Computed values

- Ti4AlCN4 in R3m: PW91 density of states within about 0.2 eV of the Fermi level 0.323 states/eV per atom
- YCd3 in Fm-3m, pressurized to 2 GPa: r2SCAN+rVV10 density of states within about 0.2 eV of the Fermi level 0.289 states/eV per atom, mean Fermi velocity 9.216 10⁵ m/s
- CSi3 in P3m1: GFN1-xTB (tight binding) density of states within about 0.2 eV of the Fermi level 0.131 states/eV per atom
- TiMo in C2/m, uniaxial [001] strain of +2.25%, laterally clamped: BLYP density of states within about 0.2 eV of the Fermi level 1.338 states/eV per atom
- Ta6GeSi in Pm-3, (001) in-plane biaxial strain of +2%, no out-of-plane cell relaxation: PBEsol density of states within about 0.2 eV of the Fermi level 1.056 states/eV per atom, energy relative to the unstrained cell 18.83 meV/atom, mean in-plane stress, positive in tension 8.809 GPa
- AgCuAu in I4mm, in the AgCuIn lattice: PBEsol density of states within about 0.2 eV of the Fermi level 0.302 states/eV per atom, mean Fermi velocity 10.61 10⁵ m/s
- PdNiSn2 in Pmn21: SCAN density of states within about 0.2 eV of the Fermi level 0.253 states/eV per atom
- WMoN2 in P-3m1: r2SCAN density of states within about 0.2 eV of the Fermi level 0.431 states/eV per atom, mean Fermi velocity 7.532 10⁵ m/s
- PbGe in F-43m, in the SnGe lattice: PBE density of states within about 0.2 eV of the Fermi level 0.145 states/eV per atom
- Ga3PSb2 in P3m1: PBE density of states within about 0.2 eV of the Fermi level 0.055 states/eV per atom
- TiMoCo in Ima2: r2SCAN density of states within about 0.2 eV of the Fermi level 0.991 states/eV per atom
- B2 TiCu in Pm-3m: LAK density of states within about 0.2 eV of the Fermi level 1.925 states/eV per atom, mean Fermi velocity 1.981 10⁵ m/s
- Y2CuO4 in I4/mmm: PW91 (remark: doubtful) density of states within about 0.2 eV of the Fermi level 0.097 states/eV per atom
- TiNbRu2 in Fm-3m: PBEsol (remark: doubtful) density of states within about 0.2 eV of the Fermi level 0.838 states/eV per atom
- MoS2 in R-3m: PBE+D3(BJ) density of states within about 0.2 eV of the Fermi level 0.327 states/eV per atom, energy relative to the R3m structure 259.3 meV/atom
- Hf9Zr in P-6m2: AM05 density of states within about 0.2 eV of the Fermi level 0.751 states/eV per atom